1. Cp adsorbed on Mo(110): rev-vdW-DF2 shortest bond from adsorbate C to surface Mo 2.24 Å, longest C-C bond length within the adsorbate 1.50 Å